Relaxed structures from a DFT study of F at the coincidence interface of Ir(111) with N-terminated wurtzite AlN(000-1)

They can include metastable forms and reference structures, such as a clean host or a free molecule. Learned potentials proposed many of the starting structures, and made any amorphous part.

A slab (Al36Ir69N36, net moment 0.4 μB), relaxed in r2SCAN with the first 30 atoms held:
141
Lattice="8.1561 4.7089 0 -8.1561 4.7089 0 0 0 34.36" pbc="T T F"
N -0.908 1.564 13.789
N -3.626 3.134 13.798
N 1.811 3.134 13.798
N -3.626 6.273 13.789
N 1.811 6.273 13.789
N -0.908 7.843 13.798
N -6.345 4.703 13.885
N -0.908 4.703 13.885
N 4.53 4.703 13.885
Al -2.703 1.592 14.441
Al 2.735 1.592 14.441
Al 0.014 3.104 14.441
Al -2.753 4.704 14.441
Al 2.684 4.704 14.441
Al 8.121 4.704 14.441
Al 0.016 6.301 14.441
Al -2.704 7.813 14.441
Al 2.733 7.813 14.441
Ir -2.273 2.333 16.893
Ir 3.165 2.333 16.893
Ir 0.44 2.362 16.893
Ir -6.345 4.703 16.882
Ir -3.609 4.707 16.893
Ir -0.908 4.703 16.882
Ir 1.828 4.707 16.893
Ir 4.53 4.703 16.882
Ir 7.265 4.707 16.893
Ir 0.446 7.042 16.893
Ir -2.278 7.071 16.893
Ir 3.159 7.071 16.893
N -5.519 3.37 4.252
N -5.636 3.559 5.325
N 2.719 1.605 6.531
N -2.749 4.738 6.528
N 8.121 4.704 6.521
N 0.01 6.275 6.478
N 5.41 6.275 6.466
N -0.038 3.171 6.578
N -2.713 7.824 6.632
Al -0.916 1.56 6.857
Al -0.951 4.742 6.875
Al -0.848 7.836 6.923
Al 1.678 2.964 7.02
Al -6.502 4.952 6.978
Al -3.658 6.249 6.954
Al -3.244 3.148 7.076
Al 4.777 4.736 7.059
Al 1.575 5.886 7.126
N -6.323 4.664 8.842
N -0.92 1.568 8.905
N -3.641 3.128 8.903
N 1.819 3.166 8.91
N -0.917 4.724 8.905
N 4.518 4.701 8.912
N -3.629 6.288 8.934
N 1.845 6.253 8.902
N -0.915 7.837 8.913
Al -0.037 3.153 9.399
Al -2.711 4.734 9.423
Al 8.142 4.701 9.391
Al -5.424 6.265 9.412
Al -0.045 6.274 9.444
Al -2.713 7.827 9.446
Al -5.429 3.14 9.456
Al 2.746 4.679 9.502
Al 5.449 6.269 9.459
N -0.004 3.143 11.344
N -8.141 4.703 11.334
N -5.454 6.262 11.339
N 5.433 3.146 11.365
N -2.717 4.701 11.353
N 2.729 4.702 11.38
N 0.003 6.269 11.356
N 5.427 6.266 11.364
N 2.712 7.846 11.352
Al -0.899 1.565 11.88
Al -3.624 3.137 11.904
Al 1.8 3.125 11.9
Al -6.351 4.705 11.925
Al -0.908 4.7 11.914
Al 4.538 4.702 11.945
Al -3.63 6.273 11.885
Al 1.809 6.274 11.908
Al -0.903 7.85 11.893
Ir -0.91 1.563 19.11
Ir 1.82 1.558 19.092
Ir -4.997 3.912 19.091
Ir -2.269 3.93 19.093
Ir 0.44 3.912 19.091
Ir 3.168 3.93 19.093
Ir 5.877 3.912 19.091
Ir -3.628 6.272 19.11
Ir -0.898 6.267 19.093
Ir 1.809 6.272 19.11
Ir 4.539 6.267 19.093
Ir 0.45 8.639 19.093
Ir 0.455 0.785 21.32
Ir -3.627 3.134 21.294
Ir -0.915 3.139 21.311
Ir 1.81 3.134 21.294
Ir 4.522 3.139 21.312
Ir -4.988 5.48 21.31
Ir -2.264 5.494 21.32
Ir 0.45 5.479 21.31
Ir 3.174 5.494 21.32
Ir 5.887 5.479 21.31
Ir -0.909 7.843 21.294
Ir 1.804 7.848 21.311
Ir -2.268 2.353 23.531
Ir 0.455 2.353 23.541
Ir 3.169 2.353 23.531
Ir -6.343 4.703 23.516
Ir -3.63 4.701 23.541
Ir -0.906 4.703 23.516
Ir 1.808 4.701 23.541
Ir 4.532 4.703 23.516
Ir 7.245 4.701 23.541
Ir -2.264 7.062 23.541
Ir 0.451 7.062 23.531
Ir 3.174 7.062 23.541
Ir -0.896 1.562 25.747
Ir -2.29 3.899 25.748
Ir 3.147 3.899 25.749
Ir -3.615 6.271 25.747
Ir 1.823 6.271 25.747
Ir 0.429 8.608 25.748
Ir 1.819 1.592 25.752
Ir -4.964 3.908 25.774
Ir 0.474 3.908 25.774
Ir 5.911 3.908 25.774
Ir -0.899 6.301 25.752
Ir 4.538 6.301 25.752
Ir 0.526 0.725 27.828
Ir -2.193 5.435 27.828
Ir 3.245 5.435 27.828
Ir -1.001 3.127 27.857
Ir 4.437 3.127 27.858
Ir -5.006 5.584 27.863
Ir 0.431 5.584 27.863
Ir 5.869 5.584 27.863
Ir 1.719 7.836 27.858

A slab (Al36FIr68N36, net moment 5.9 μB), relaxed in r2SCAN with the first 30 atoms held:
141
Lattice="8.1561 4.7089 0 -8.1561 4.7089 0 0 0 34.36" pbc="T T F"
N -0.908 1.564 13.789
N -3.626 3.134 13.798
N 1.811 3.134 13.798
N -3.626 6.273 13.789
N 1.811 6.273 13.789
N -0.908 7.843 13.798
N -6.345 4.703 13.885
N -0.908 4.703 13.885
N 4.53 4.703 13.885
Al -2.703 1.592 14.441
Al 2.735 1.592 14.441
Al 0.014 3.104 14.441
Al -2.753 4.704 14.441
Al 2.684 4.704 14.441
Al 8.121 4.704 14.441
Al 0.016 6.301 14.441
Al -2.704 7.813 14.441
Al 2.733 7.813 14.441
Ir -2.273 2.333 16.893
Ir 3.165 2.333 16.893
Ir 0.44 2.362 16.893
Ir -6.345 4.703 16.882
Ir -3.609 4.707 16.893
Ir -0.908 4.703 16.882
Ir 1.828 4.707 16.893
Ir 4.53 4.703 16.882
Ir 7.265 4.707 16.893
Ir 0.446 7.042 16.893
Ir -2.278 7.071 16.893
Ir 3.159 7.071 16.893
N -2.717 1.568 6.5
N -5.436 6.277 6.5
N 0.001 6.277 6.5
N 0.001 3.136 6.635
N -2.719 4.707 6.635
N 2.718 4.707 6.635
N -2.718 7.845 6.635
N 2.72 7.845 6.635
N 0 9.416 6.635
Al -0.979 1.567 6.965
Al -3.588 3.074 6.965
Al 1.849 3.074 6.965
Al -6.307 4.77 6.956
Al -0.869 4.77 6.956
Al 4.568 4.77 6.956
Al -3.697 6.276 6.965
Al 1.74 6.276 6.965
Al -0.869 7.783 6.965
N -0.892 1.565 8.91
N -3.633 3.148 8.908
N 1.804 3.148 8.908
N -6.352 4.691 8.896
N -0.915 4.691 8.896
N 4.522 4.691 8.896
N -3.61 6.274 8.91
N 1.827 6.274 8.91
N -0.915 7.857 8.908
Al -5.441 6.271 9.41
Al -0.003 6.271 9.41
Al 5.434 6.271 9.41
Al -0.003 3.139 9.451
Al 5.435 3.139 9.451
Al -2.715 4.704 9.451
Al 2.722 4.704 9.451
Al 2.716 7.848 9.451
Al 0.004 9.413 9.451
N -5.443 6.267 11.341
N -0.006 6.267 11.34
N 5.431 6.267 11.341
N -5.442 3.143 11.362
N -0.005 3.143 11.362
N 5.433 3.143 11.362
N -2.711 4.703 11.362
N 2.727 4.703 11.362
N 0.008 9.412 11.362
Al -0.91 1.565 11.893
Al -3.625 3.133 11.898
Al 1.813 3.132 11.898
Al -6.343 4.706 11.927
Al -0.906 4.706 11.928
Al 4.531 4.706 11.927
Al -3.628 6.274 11.893
Al 1.809 6.274 11.893
Al -0.906 7.841 11.898
Ir -0.91 1.561 19.107
Ir 1.82 1.556 19.094
Ir -4.998 3.913 19.088
Ir -2.27 3.929 19.091
Ir 0.441 3.91 19.091
Ir 3.169 3.931 19.09
Ir 5.878 3.913 19.095
Ir -3.629 6.276 19.109
Ir -0.899 6.269 19.091
Ir 1.81 6.276 19.108
Ir 4.537 6.265 19.095
Ir 0.449 8.639 19.097
Ir 0.459 0.795 21.317
Ir -3.623 3.134 21.292
Ir -0.915 3.14 21.31
Ir 1.806 3.134 21.291
Ir 4.519 3.139 21.317
Ir -4.977 5.475 21.321
Ir -2.259 5.487 21.304
Ir 0.45 5.476 21.305
Ir 3.166 5.487 21.321
Ir 5.887 5.491 21.316
Ir -0.908 7.849 21.3
Ir 1.807 7.848 21.317
Ir 3.157 2.358 23.53
Ir -6.347 4.703 23.517
Ir -3.637 4.708 23.533
Ir -0.908 4.703 23.512
Ir 1.82 4.71 23.533
Ir 4.532 4.703 23.518
Ir 7.246 4.701 23.526
Ir -2.27 7.057 23.534
Ir 0.458 7.059 23.533
Ir 3.186 7.065 23.531
Ir -2.267 2.354 23.557
Ir 0.453 2.352 23.553
Ir -2.259 3.921 25.747
Ir 0.441 3.922 25.742
Ir 5.91 3.914 25.707
Ir -0.906 6.276 25.709
Ir 0.429 8.62 25.707
Ir -0.906 1.609 25.779
Ir 1.79 1.621 25.8
Ir -4.95 3.913 25.757
Ir 3.133 3.91 25.752
Ir -3.629 6.234 25.768
Ir 1.819 6.236 25.767
Ir 4.552 6.33 25.807
Ir 0.414 0.602 27.819
Ir 4.595 3.141 27.82
Ir 5.93 5.309 27.823
Ir -5.022 5.436 27.837
Ir 3.197 5.417 27.836
Ir 1.742 7.853 27.82
Ir -2.232 5.678 27.873
Ir 0.426 5.684 27.878
F -0.904 5.199 29.434

A slab (Al36FIr69N36, net moment 5.9 μB), relaxed in r2SCAN with the first 30 atoms held:
142
Lattice="8.1561 4.7089 0 -8.1561 4.7089 0 0 0 34.36" pbc="T T F"
N -0.908 1.564 13.789
N -3.626 3.134 13.798
N 1.811 3.134 13.798
N -3.626 6.273 13.789
N 1.811 6.273 13.789
N -0.908 7.843 13.798
N -6.345 4.703 13.885
N -0.908 4.703 13.885
N 4.53 4.703 13.885
Al -2.703 1.592 14.441
Al 2.735 1.592 14.441
Al 0.014 3.104 14.441
Al -2.753 4.704 14.441
Al 2.684 4.704 14.441
Al 8.121 4.704 14.441
Al 0.016 6.301 14.441
Al -2.704 7.813 14.441
Al 2.733 7.813 14.441
Ir -2.273 2.333 16.893
Ir 3.165 2.333 16.893
Ir 0.44 2.362 16.893
Ir -6.345 4.703 16.882
Ir -3.609 4.707 16.893
Ir -0.908 4.703 16.882
Ir 1.828 4.707 16.893
Ir 4.53 4.703 16.882
Ir 7.265 4.707 16.893
Ir 0.446 7.042 16.893
Ir -2.278 7.071 16.893
Ir 3.159 7.071 16.893
N -2.717 1.568 6.5
N -5.436 6.277 6.5
N 0.001 6.277 6.5
N 0.001 3.136 6.635
N -2.719 4.707 6.635
N 2.718 4.707 6.635
N -2.718 7.845 6.635
N 2.72 7.845 6.635
N 0 9.416 6.635
Al -0.979 1.567 6.966
Al -3.588 3.074 6.965
Al 1.849 3.074 6.965
Al -6.307 4.77 6.957
Al -0.869 4.77 6.956
Al 4.568 4.77 6.956
Al -3.697 6.276 6.965
Al 1.74 6.276 6.966
Al -0.869 7.783 6.965
N -0.891 1.565 8.91
N -3.633 3.148 8.908
N 1.804 3.148 8.908
N -6.352 4.691 8.896
N -0.915 4.691 8.896
N 4.522 4.691 8.896
N -3.61 6.274 8.91
N 1.827 6.274 8.91
N -0.915 7.857 8.908
Al -5.441 6.271 9.41
Al -0.003 6.271 9.41
Al 5.434 6.271 9.41
Al -0.003 3.139 9.451
Al 5.435 3.139 9.451
Al -2.715 4.704 9.451
Al 2.722 4.704 9.451
Al 2.716 7.848 9.451
Al 0.004 9.413 9.451
N -5.443 6.267 11.341
N -0.006 6.267 11.341
N 5.431 6.267 11.34
N -5.442 3.143 11.362
N -0.005 3.143 11.362
N 5.433 3.143 11.362
N -2.711 4.703 11.362
N 2.727 4.703 11.362
N 0.008 9.412 11.362
Al -0.91 1.565 11.893
Al -3.625 3.132 11.898
Al 1.813 3.132 11.898
Al -6.343 4.706 11.926
Al -0.906 4.706 11.927
Al 4.531 4.706 11.927
Al -3.628 6.274 11.893
Al 1.809 6.274 11.893
Al -0.906 7.841 11.898
Ir -0.909 1.563 19.11
Ir 1.819 1.557 19.096
Ir -4.995 3.912 19.092
Ir -2.267 3.93 19.094
Ir 0.44 3.912 19.09
Ir 3.169 3.932 19.096
Ir 5.879 3.911 19.092
Ir -3.627 6.273 19.11
Ir -0.898 6.266 19.094
Ir 1.809 6.273 19.109
Ir 4.54 6.267 19.088
Ir 0.45 8.639 19.089
Ir 0.463 0.788 21.316
Ir -3.625 3.135 21.293
Ir -0.911 3.139 21.311
Ir 1.813 3.133 21.295
Ir 4.524 3.137 21.315
Ir -4.984 5.48 21.312
Ir -2.264 5.495 21.325
Ir 0.453 5.477 21.31
Ir 3.177 5.487 21.315
Ir 5.887 5.478 21.311
Ir -0.908 7.841 21.292
Ir 1.806 7.85 21.312
Ir -2.268 2.352 23.526
Ir 0.456 2.351 23.545
Ir 3.168 2.353 23.538
Ir -6.34 4.7 23.521
Ir -3.631 4.698 23.549
Ir -0.903 4.703 23.517
Ir 1.811 4.702 23.546
Ir 4.537 4.703 23.522
Ir 7.254 4.707 23.519
Ir -2.261 7.066 23.547
Ir 0.452 7.061 23.526
Ir 3.174 7.053 23.518
Ir -0.902 1.563 25.738
Ir -2.294 3.898 25.747
Ir -3.62 6.274 25.741
Ir -0.898 6.307 25.746
Ir 1.825 6.277 25.739
Ir 4.527 6.316 25.743
Ir 0.413 8.612 25.733
Ir 1.815 1.592 25.773
Ir -4.968 3.936 25.809
Ir 0.476 3.908 25.782
Ir 3.147 3.903 25.77
Ir 5.886 3.902 25.803
Ir 0.46 0.679 27.823
Ir -1.012 3.131 27.85
Ir -2.172 5.436 27.819
Ir 3.253 5.497 27.822
Ir 1.73 7.839 27.849
Ir 4.52 3.143 27.869
Ir -4.992 5.518 27.873
Ir 0.428 5.598 27.857
Ir 5.884 5.564 27.857
F 3.466 2.178 29.466

A slab (Al36FIr68N36, net moment 5.9 μB), relaxed in r2SCAN with the first 30 atoms held:
141
Lattice="8.1561 4.7089 0 -8.1561 4.7089 0 0 0 34.36" pbc="T T F"
N -0.908 1.564 13.789
N -3.626 3.134 13.798
N 1.811 3.134 13.798
N -3.626 6.273 13.789
N 1.811 6.273 13.789
N -0.908 7.843 13.798
N -6.345 4.703 13.885
N -0.908 4.703 13.885
N 4.53 4.703 13.885
Al -2.703 1.592 14.441
Al 2.735 1.592 14.441
Al 0.014 3.104 14.441
Al -2.753 4.704 14.441
Al 2.684 4.704 14.441
Al 8.121 4.704 14.441
Al 0.016 6.301 14.441
Al -2.704 7.813 14.441
Al 2.733 7.813 14.441
Ir -2.273 2.333 16.893
Ir 3.165 2.333 16.893
Ir 0.44 2.362 16.893
Ir -6.345 4.703 16.882
Ir -3.609 4.707 16.893
Ir -0.908 4.703 16.882
Ir 1.828 4.707 16.893
Ir 4.53 4.703 16.882
Ir 7.265 4.707 16.893
Ir 0.446 7.042 16.893
Ir -2.278 7.071 16.893
Ir 3.159 7.071 16.893
N -2.717 1.568 6.5
N -5.436 6.277 6.5
N 0.002 6.277 6.5
N 0.001 3.136 6.635
N -2.719 4.707 6.635
N 2.719 4.707 6.635
N -2.718 7.845 6.635
N 2.72 7.845 6.635
N 0 9.416 6.635
Al -0.978 1.567 6.965
Al -3.588 3.074 6.965
Al 1.85 3.074 6.965
Al -6.306 4.769 6.956
Al -0.869 4.769 6.956
Al 4.568 4.769 6.956
Al -3.697 6.276 6.965
Al 1.74 6.276 6.966
Al -0.869 7.783 6.965
N -0.891 1.565 8.91
N -3.633 3.148 8.908
N 1.804 3.148 8.908
N -6.352 4.691 8.896
N -0.915 4.691 8.896
N 4.522 4.691 8.896
N -3.61 6.274 8.91
N 1.827 6.274 8.91
N -0.915 7.857 8.908
Al -5.441 6.271 9.41
Al -0.003 6.271 9.41
Al 5.434 6.271 9.41
Al -0.002 3.139 9.451
Al 5.435 3.139 9.451
Al -2.715 4.704 9.451
Al 2.722 4.704 9.451
Al 2.716 7.848 9.451
Al 0.004 9.413 9.451
N -5.443 6.267 11.34
N -0.006 6.266 11.341
N 5.431 6.266 11.34
N -5.442 3.142 11.362
N -0.005 3.142 11.362
N 5.433 3.142 11.362
N -2.711 4.703 11.362
N 2.727 4.703 11.362
N 0.008 9.412 11.362
Al -0.91 1.565 11.893
Al -3.625 3.132 11.898
Al 1.813 3.132 11.898
Al -6.343 4.706 11.927
Al -0.906 4.706 11.926
Al 4.531 4.706 11.926
Al -3.628 6.274 11.893
Al 1.809 6.274 11.893
Al -0.906 7.841 11.898
Ir -0.911 1.565 19.105
Ir 1.819 1.557 19.09
Ir -4.997 3.912 19.092
Ir -2.268 3.931 19.096
Ir 0.441 3.914 19.095
Ir 3.168 3.928 19.09
Ir 5.876 3.911 19.095
Ir -3.627 6.273 19.109
Ir -0.897 6.268 19.089
Ir 1.81 6.271 19.109
Ir 4.538 6.265 19.096
Ir 0.45 8.641 19.09
Ir 0.458 0.784 21.312
Ir -3.617 3.129 21.293
Ir -0.909 3.134 21.316
Ir 1.804 3.132 21.294
Ir 4.517 3.135 21.324
Ir -4.989 5.484 21.31
Ir -2.254 5.494 21.309
Ir 0.453 5.49 21.325
Ir 3.179 5.487 21.308
Ir 5.896 5.48 21.316
Ir -0.909 7.85 21.293
Ir 1.801 7.85 21.31
Ir -2.272 2.354 23.534
Ir 3.173 2.351 23.537
Ir -6.349 4.708 23.514
Ir -3.62 4.707 23.521
Ir -0.906 4.702 23.519
Ir 1.815 4.701 23.532
Ir 4.533 4.704 23.518
Ir -2.26 7.057 23.529
Ir 0.454 7.059 23.535
Ir 3.174 7.051 23.52
Ir 0.457 2.35 23.556
Ir 7.249 4.703 23.558
Ir -4.963 3.91 25.692
Ir -2.278 3.907 25.727
Ir -3.626 6.3 25.724
Ir 1.792 6.266 25.724
Ir 4.534 6.29 25.729
Ir -0.886 1.557 25.779
Ir 1.805 1.555 25.768
Ir 0.472 3.859 25.793
Ir 3.148 3.892 25.753
Ir 5.955 3.935 25.793
Ir -0.893 6.307 25.753
Ir 0.457 8.638 25.766
Ir 4.614 3.14 27.828
Ir -4.914 5.324 27.816
Ir 0.489 5.42 27.828
Ir -2.364 5.505 27.846
Ir 3.111 5.568 27.846
Ir 1.988 7.866 27.815
Ir -0.981 3.338 27.882
Ir 5.682 5.455 27.88
F -1.737 2.046 29.351

A slab (Al36FIr69N36, net moment 5.9 μB), relaxed in r2SCAN with the first 30 atoms held:
142
Lattice="8.1561 4.7089 0 -8.1561 4.7089 0 0 0 34.36" pbc="T T F"
N -0.908 1.564 13.789
N -3.626 3.134 13.798
N 1.811 3.134 13.798
N -3.626 6.273 13.789
N 1.811 6.273 13.789
N -0.908 7.843 13.798
N -6.345 4.703 13.885
N -0.908 4.703 13.885
N 4.53 4.703 13.885
Al -2.703 1.592 14.441
Al 2.735 1.592 14.441
Al 0.014 3.104 14.441
Al -2.753 4.704 14.441
Al 2.684 4.704 14.441
Al 8.121 4.704 14.441
Al 0.016 6.301 14.441
Al -2.704 7.813 14.441
Al 2.733 7.813 14.441
Ir -2.273 2.333 16.893
Ir 3.165 2.333 16.893
Ir 0.44 2.362 16.893
Ir -6.345 4.703 16.882
Ir -3.609 4.707 16.893
Ir -0.908 4.703 16.882
Ir 1.828 4.707 16.893
Ir 4.53 4.703 16.882
Ir 7.265 4.707 16.893
Ir 0.446 7.042 16.893
Ir -2.278 7.071 16.893
Ir 3.159 7.071 16.893
N -2.717 1.568 6.5
N -5.436 6.277 6.5
N 0.001 6.277 6.5
N 0.001 3.136 6.635
N -2.719 4.707 6.635
N 2.718 4.707 6.635
N -2.718 7.845 6.635
N 2.719 7.845 6.635
N -0.001 9.416 6.635
Al -0.979 1.567 6.965
Al -3.588 3.074 6.965
Al 1.849 3.074 6.965
Al -6.307 4.77 6.956
Al -0.869 4.77 6.957
Al 4.568 4.77 6.956
Al -3.697 6.276 6.965
Al 1.74 6.276 6.966
Al -0.869 7.783 6.965
N -0.892 1.565 8.91
N -3.633 3.148 8.908
N 1.804 3.148 8.908
N -6.352 4.691 8.896
N -0.915 4.691 8.896
N 4.522 4.691 8.896
N -3.61 6.274 8.91
N 1.827 6.274 8.91
N -0.915 7.857 8.908
Al -5.441 6.271 9.41
Al -0.003 6.271 9.41
Al 5.434 6.271 9.41
Al -0.003 3.139 9.451
Al 5.435 3.139 9.451
Al -2.715 4.704 9.451
Al 2.722 4.704 9.451
Al 2.716 7.848 9.451
Al 0.004 9.413 9.451
N -5.443 6.267 11.341
N -0.006 6.267 11.341
N 5.431 6.267 11.34
N -5.442 3.142 11.362
N -0.005 3.143 11.362
N 5.433 3.142 11.362
N -2.711 4.703 11.362
N 2.726 4.703 11.362
N 0.008 9.412 11.362
Al -0.91 1.565 11.893
Al -3.625 3.132 11.898
Al 1.812 3.132 11.898
Al -6.343 4.706 11.927
Al -0.906 4.706 11.927
Al 4.531 4.706 11.927
Al -3.628 6.274 11.893
Al 1.809 6.274 11.893
Al -0.906 7.841 11.898
Ir -0.91 1.564 19.111
Ir 1.82 1.558 19.095
Ir -4.999 3.912 19.091
Ir -2.271 3.929 19.093
Ir 0.44 3.912 19.088
Ir 3.168 3.929 19.095
Ir 5.877 3.914 19.091
Ir -3.63 6.274 19.108
Ir -0.899 6.268 19.093
Ir 1.808 6.272 19.11
Ir 4.538 6.267 19.09
Ir 0.448 8.639 19.091
Ir 0.455 0.788 21.32
Ir -3.627 3.135 21.293
Ir -0.915 3.141 21.313
Ir 1.807 3.135 21.292
Ir 4.523 3.138 21.315
Ir -4.986 5.479 21.314
Ir -2.263 5.494 21.315
Ir 0.448 5.479 21.311
Ir 3.171 5.493 21.32
Ir 5.886 5.481 21.309
Ir -0.909 7.842 21.293
Ir 1.8 7.848 21.31
Ir -2.27 2.35 23.534
Ir 0.453 2.349 23.542
Ir 3.175 2.349 23.54
Ir -6.346 4.703 23.513
Ir -3.63 4.698 23.538
Ir -0.912 4.707 23.517
Ir 1.81 4.706 23.543
Ir 4.53 4.705 23.513
Ir 7.241 4.699 23.538
Ir -2.261 7.063 23.54
Ir 0.451 7.062 23.535
Ir 3.173 7.067 23.537
Ir 1.817 1.592 25.741
Ir 0.459 3.917 25.733
Ir 3.145 3.9 25.738
Ir -3.611 6.268 25.744
Ir 4.527 6.305 25.744
Ir 0.419 8.616 25.742
Ir -0.897 1.582 25.766
Ir -4.968 3.908 25.77
Ir -2.289 3.888 25.778
Ir 5.91 3.911 25.77
Ir -0.889 6.306 25.786
Ir 1.804 6.262 25.764
Ir 0.534 0.73 27.826
Ir 4.457 3.141 27.846
Ir 3.246 5.426 27.824
Ir -2.252 5.453 27.81
Ir 5.839 5.59 27.848
Ir 1.7 7.856 27.844
Ir -0.938 3.077 27.902
Ir -5.003 5.561 27.853
Ir 0.513 5.564 27.915
F 0.032 4.167 29.448

A slab (Al36FIr69N36, net moment 4.9 μB), relaxed in r2SCAN with the first 30 atoms held:
142
Lattice="8.1561 4.7089 0 -8.1561 4.7089 0 0 0 34.36" pbc="T T F"
N -0.908 1.564 13.789
N -3.626 3.134 13.798
N 1.811 3.134 13.798
N -3.626 6.273 13.789
N 1.811 6.273 13.789
N -0.908 7.843 13.798
N -6.345 4.703 13.885
N -0.908 4.703 13.885
N 4.53 4.703 13.885
Al -2.703 1.592 14.441
Al 2.735 1.592 14.441
Al 0.014 3.104 14.441
Al -2.753 4.704 14.441
Al 2.684 4.704 14.441
Al 8.121 4.704 14.441
Al 0.016 6.301 14.441
Al -2.704 7.813 14.441
Al 2.733 7.813 14.441
Ir -2.273 2.333 16.893
Ir 3.165 2.333 16.893
Ir 0.44 2.362 16.893
Ir -6.345 4.703 16.882
Ir -3.609 4.707 16.893
Ir -0.908 4.703 16.882
Ir 1.828 4.707 16.893
Ir 4.53 4.703 16.882
Ir 7.265 4.707 16.893
Ir 0.446 7.042 16.893
Ir -2.278 7.071 16.893
Ir 3.159 7.071 16.893
F 2.72 1.572 5.025
N -2.724 4.704 6.509
N 2.711 4.705 6.509
N -5.442 6.274 6.513
N -0.008 9.411 6.509
N -0.006 3.131 6.633
N 5.431 3.135 6.633
N -0.005 6.274 6.637
N 5.433 6.274 6.632
N 2.716 7.843 6.633
Al -0.877 1.5 6.963
Al -3.592 3.196 6.962
Al 1.836 3.208 6.969
Al -6.428 4.692 6.961
Al -0.983 4.702 6.958
Al 4.453 4.705 6.954
Al -3.58 6.211 6.97
Al 1.844 6.212 6.967
Al -0.877 7.905 6.966
N -0.917 1.579 8.909
N -3.637 3.119 8.907
N 1.807 3.11 8.897
N -6.325 4.713 8.886
N -0.891 4.703 8.898
N 4.545 4.703 8.895
N -3.648 6.287 8.899
N 1.801 6.289 8.912
N -0.919 7.827 8.91
Al -5.443 3.141 9.45
Al -0.002 3.136 9.45
Al 5.43 3.136 9.45
Al -2.719 4.704 9.404
Al 2.72 4.701 9.404
Al 0.003 9.413 9.405
Al -5.443 6.269 9.474
Al -0.006 6.269 9.453
Al 5.432 6.269 9.451
N -2.713 4.703 11.337
N 2.724 4.702 11.337
N 0.007 9.412 11.337
N -5.444 3.143 11.361
N -0.005 3.141 11.361
N 5.43 3.14 11.36
N -5.445 6.266 11.371
N -0.008 6.266 11.363
N 5.43 6.266 11.362
Al -0.907 1.561 11.892
Al -3.626 3.136 11.897
Al 1.81 3.138 11.902
Al -6.35 4.701 11.931
Al -0.912 4.703 11.925
Al 4.526 4.703 11.926
Al -3.624 6.27 11.896
Al 1.812 6.271 11.892
Al -0.908 7.845 11.897
Ir -0.909 1.564 19.11
Ir 1.821 1.558 19.092
Ir -4.997 3.913 19.091
Ir -2.269 3.931 19.093
Ir 0.44 3.913 19.091
Ir 3.168 3.93 19.093
Ir 5.878 3.913 19.091
Ir -3.628 6.273 19.11
Ir -0.898 6.267 19.093
Ir 1.809 6.273 19.11
Ir 4.539 6.267 19.093
Ir 0.45 8.639 19.093
Ir 0.456 0.786 21.32
Ir -3.627 3.135 21.294
Ir -0.915 3.14 21.312
Ir 1.81 3.135 21.294
Ir 4.523 3.14 21.311
Ir -4.987 5.481 21.31
Ir -2.263 5.495 21.321
Ir 0.45 5.481 21.31
Ir 3.174 5.495 21.321
Ir 5.888 5.48 21.31
Ir -0.908 7.844 21.294
Ir 1.804 7.849 21.312
Ir -2.267 2.354 23.531
Ir 0.456 2.354 23.541
Ir 3.17 2.354 23.531
Ir -6.342 4.704 23.516
Ir -3.629 4.703 23.541
Ir -0.905 4.704 23.516
Ir 1.808 4.703 23.541
Ir 4.532 4.704 23.516
Ir 7.246 4.703 23.541
Ir -2.263 7.063 23.542
Ir 0.451 7.063 23.531
Ir 3.174 7.063 23.542
Ir -0.895 1.563 25.748
Ir -2.289 3.901 25.748
Ir 3.148 3.901 25.749
Ir -3.614 6.273 25.747
Ir 1.823 6.272 25.748
Ir 0.43 8.61 25.749
Ir 1.82 1.594 25.752
Ir -4.963 3.91 25.774
Ir 0.474 3.91 25.774
Ir 5.912 3.91 25.774
Ir -0.899 6.303 25.752
Ir 4.539 6.303 25.752
Ir 0.529 0.727 27.829
Ir -2.195 5.432 27.828
Ir 3.246 5.44 27.828
Ir -0.999 3.128 27.858
Ir 4.437 3.131 27.857
Ir -5.002 5.587 27.864
Ir 0.431 5.586 27.863
Ir 5.869 5.586 27.863
Ir 1.719 7.836 27.858
